When Hf3TaC4 [Cmmm, no. 65] is calculated with HSE06 hybrid DFT, the DOS near E_F (about ±0.2 eV) is 0.142 states/eV per atom, the polycrystalline shear modulus in the Voigt-Reuss-Hill approximation is 222.9 GPa, the VRH-averaged elastic modulus E is 526.3 GPa, the VRH Poisson's ratio is 0.180, the longitudinal sound speed in the polycrystalline material is 6.590 km/s and the aggregate shear-wave velocity V_S is 4.115 km/s.
We ran HSE06 hybrid DFT on CaAgAl4 [F-43m, no. 216] (remark: doubtful) and found that its DOS near E_F (about ±0.2 eV) is 0.599 states/eV per atom.
We ran r2SCAN meta-GGA on TaVRu2 [P4/mmm, no. 123] (in the unit cell of ZrVRu2) and found that its DOS near E_F (about ±0.2 eV) is 0.960 states/eV per atom, its Fermi-surface average of v_F is 3.370 10⁵ m/s, its near-E_F spin polarization is 75.92 % and its largest local magnetic moment (spin contribution) is 1.583 μB.
We ran LDA (VWN) on Y2AgO2 [I4/mmm, no. 139] and found that its DOS near E_F (about ±0.2 eV) is 0.212 states/eV per atom.
When BiSbAs2 [R3m] is calculated with rVV10, the DOS near E_F (about ±0.2 eV) is 0.176 states/eV per atom, the polycrystalline shear modulus in the Voigt-Reuss-Hill approximation is 10.98 GPa, the VRH-averaged elastic modulus E is 29.58 GPa, the C11 is 75.58 GPa, the C12 is 29.46 GPa and the C13 is 18.25 GPa.
We ran HISS on InB3Sb2As2 [Amm2, no. 38] and found that its DOS near E_F (about ±0.2 eV) is 0.071 states/eV per atom.
We ran BLYP on Ru7Al [P-6m2, no. 187] and found that its DOS near E_F (about ±0.2 eV) is 0.797 states/eV per atom.
When Au2Si [Cmcm, no. 63] is calculated with DFT-LDA, the DOS near E_F (about ±0.2 eV) is 0.206 states/eV per atom.